First-principles data

[r²SCAN] Ti substituting for Cu at the coincidence interface of Al-terminated θ-CuAl2(001) with Ti(0001), area per solute 1.08 nm², surface cell ratio 3:15, relative rotation 15°, residual Ti strain 0.1% / -3.6% (remark: this method missed its lab check; an idealized interface, with no sites tried inside the Ti; the partner has distorted; the host has moments that may be an artifact; the interface was relaxed in a higher electronic state; may depend strongly on the coverage; the conductor would break within itself first; the fracture surfaces are metastable): Rice-Wang change in cleavage work per impurity atom (negative when embrittling), impurity left on the CuAl2 side of the cleaved interface = 0.92 eV, change in Griffith work of interfacial separation due to the solute, per unit area, solute on the CuAl2 free surface after cleavage = 0.14 J/m^2